Calculated properties

VMoS4, two-dimensional structure | DFT-PBE | net magnetic moment: 0.10 μB/atom